First-principles data

ordered Ge<sub>0.125</sub>Si<sub>0.875</sub> (Pmm2, no. 25), under an applied pressure of 2 GPa by rSCAN => calculated direct band gap 0.835 eV